Calculated properties

1. gas-phase ligand exchange Mo(CH2CHCH2)Cp(CO)2 + BCl3 → MoCpCl(CO)2 + BCl2CH2CHCH2: transition-state theory with Eckart tunneling on PW6B95-D3(BJ)//ωB97X-D3(BJ) (remark: not checked against measurements) base-10 logarithm of the limiting high-pressure rate constant k∞ in cm³ molecule⁻¹ s⁻¹ at 100 °C -23.6, base-10 logarithm of the limiting high-pressure rate constant k∞ in cm³ molecule⁻¹ s⁻¹ at 200 °C -21.9, base-10 logarithm of the limiting high-pressure rate constant k∞ in cm³ molecule⁻¹ s⁻¹ at 300 °C -20.8, base-10 logarithm of the limiting high-pressure rate constant k∞ in cm³ molecule⁻¹ s⁻¹ at 400 °C -19.9
2. reaction of MoHCl3 with H2 to form MoH2Cl2 and HCl in the gas phase: transition-state theory with Eckart tunneling on ωB97M-V//ωB97X-D3(BJ) (remark: this method missed its lab check on rates) base-10 logarithm of the limiting high-pressure rate constant k∞ in cm³ molecule⁻¹ s⁻¹ at 100 °C -30.0, base-10 logarithm of the limiting high-pressure rate constant k∞ in cm³ molecule⁻¹ s⁻¹ at 200 °C -26.1, base-10 logarithm of the limiting high-pressure rate constant k∞ in cm³ molecule⁻¹ s⁻¹ at 300 °C -23.5, base-10 logarithm of the limiting high-pressure rate constant k∞ in cm³ molecule⁻¹ s⁻¹ at 400 °C -21.7
3. the gas-phase ligand exchange NbBr5 + Al(N(CH3)2)3 → Nb(N(CH3)2)Br4 + Al(N(CH3)2)2Br: transition-state theory with Eckart tunneling on PW6B95-D3(BJ)//ωB97X-D3(BJ) (remark: not checked against measurements; in ωB97M-V at 300 °C it's limited by collisions, so only an upper bound; overstated, as the saddle lies below the reactants) base-10 logarithm of the limiting high-pressure rate constant k∞ in cm³ molecule⁻¹ s⁻¹ at 100 °C -9.7, base-10 logarithm of the limiting high-pressure rate constant k∞ in cm³ molecule⁻¹ s⁻¹ at 200 °C -9.6, base-10 logarithm of the limiting high-pressure rate constant k∞ in cm³ molecule⁻¹ s⁻¹ at 300 °C -9.6, base-10 logarithm of the limiting high-pressure rate constant k∞ in cm³ molecule⁻¹ s⁻¹ at 400 °C -9.6
4. the gas-phase protolysis SiF3I + HI → SiF2I2 + HF: transition-state theory with Eckart tunneling on CCSD(T)//ωB97X-D3(BJ) (remark: the same calculation in ωB97M-V missed its lab check on rates; its basis overbinds saddles with such heavy atoms, so the barrier is probably too low) base-10 logarithm of the limiting high-pressure rate constant k∞ in cm³ molecule⁻¹ s⁻¹ at 100 °C -39.7, base-10 logarithm of the limiting high-pressure rate constant k∞ in cm³ molecule⁻¹ s⁻¹ at 200 °C -34.1, base-10 logarithm of the limiting high-pressure rate constant k∞ in cm³ molecule⁻¹ s⁻¹ at 300 °C -30.4, base-10 logarithm of the limiting high-pressure rate constant k∞ in cm³ molecule⁻¹ s⁻¹ at 400 °C -27.8
5. reaction of GeCl4 with CH3C(O)OH to form GeCl3OC(CH3)(O) and HCl in the gas phase: transition-state theory with Eckart tunneling on CCSD(T)//ωB97X-D3(BJ) (remark: the same calculation in ωB97M-V missed its lab check on rates; its basis overbinds saddles with such heavy atoms, so the barrier is probably too low) base-10 logarithm of the limiting high-pressure rate constant k∞ in cm³ molecule⁻¹ s⁻¹ at 100 °C -24.4, base-10 logarithm of the limiting high-pressure rate constant k∞ in cm³ molecule⁻¹ s⁻¹ at 200 °C -22.3, base-10 logarithm of the limiting high-pressure rate constant k∞ in cm³ molecule⁻¹ s⁻¹ at 300 °C -20.9, base-10 logarithm of the limiting high-pressure rate constant k∞ in cm³ molecule⁻¹ s⁻¹ at 400 °C -20.0
6. the gas-phase silylation SiH2I2 + Si2Cl6 → SiHI2SiCl3 + SiHCl3: transition-state theory with Eckart tunneling on r2SCAN-D4//ωB97X-D3(BJ) (remark: not checked against measurements) base-10 logarithm of the limiting high-pressure rate constant k∞ in cm³ molecule⁻¹ s⁻¹ at 100 °C -52.5, base-10 logarithm of the limiting high-pressure rate constant k∞ in cm³ molecule⁻¹ s⁻¹ at 200 °C -44.8, base-10 logarithm of the limiting high-pressure rate constant k∞ in cm³ molecule⁻¹ s⁻¹ at 300 °C -39.7, base-10 logarithm of the limiting high-pressure rate constant k∞ in cm³ molecule⁻¹ s⁻¹ at 400 °C -36.1
7. the gas-phase protolysis Ti(CH3)Cl3 + H2O2 → Ti(CH3)(OOH)Cl2 + HCl: transition-state theory with Eckart tunneling on CCSD(T)//ωB97X-D3(BJ) (remark: the same calculation in ωB97M-V missed its lab check on rates; its basis overbinds saddles with such heavy atoms, so the barrier is probably too low) base-10 logarithm of the limiting high-pressure rate constant k∞ in cm³ molecule⁻¹ s⁻¹ at 100 °C -18.0, base-10 logarithm of the limiting high-pressure rate constant k∞ in cm³ molecule⁻¹ s⁻¹ at 200 °C -17.3, base-10 logarithm of the limiting high-pressure rate constant k∞ in cm³ molecule⁻¹ s⁻¹ at 300 °C -16.8, base-10 logarithm of the limiting high-pressure rate constant k∞ in cm³ molecule⁻¹ s⁻¹ at 400 °C -16.4
8. the gas-phase silylation IrCl3 + SiHCl3 → Ir(SiCl3)Cl2 + HCl: transition-state theory with Eckart tunneling on CCSD(T)//ωB97X-D3(BJ) (remark: not checked against measurements; overstated, as the saddle lies below the reactants; strong spin-orbit coupling is left out; its basis overbinds saddles with such heavy atoms, so the barrier is probably too low) base-10 logarithm of the limiting high-pressure rate constant k∞ in cm³ molecule⁻¹ s⁻¹ at 100 °C -9.7, base-10 logarithm of the limiting high-pressure rate constant k∞ in cm³ molecule⁻¹ s⁻¹ at 200 °C -10.1, base-10 logarithm of the limiting high-pressure rate constant k∞ in cm³ molecule⁻¹ s⁻¹ at 300 °C -10.9, base-10 logarithm of the limiting high-pressure rate constant k∞ in cm³ molecule⁻¹ s⁻¹ at 400 °C -11.4